DFT results

formula	symmetry	case	theory	principal ¹⁷O hyperfine value (smallest in size) [MHz]	principal ¹⁷O hyperfine value (middle in size) [MHz]	principal ¹⁷O hyperfine value (largest in size) [MHz]	core-polarization part of the isotropic ¹⁷O hyperfine coupling [MHz]
HfSiO₄	I4₁/amd	hafnium-site iron, charge +1, spin 7/2, about C1 symmetry, nucleus: O with 1 Si at 1.66 Å and 1 Hf at 2.13 Å, 2.82 Å from the atom with the most spin	HSE06	8.80	9.33	-39.3	13.4
monoclinic ZrO₂	P2₁/c	aluminum-nitrogen pair (Al_Zr–N_O), charge +3, spin 1/2, on the O site with 3 Zr at a mean 2.09 Å, about C1 symmetry, nucleus: O with 1 N at 1.30 Å and 2 Zr at 2.18 to 2.40 Å, 1.3 Å from the atom with the most spin	HSE06	16.3	18.5	-110	33.6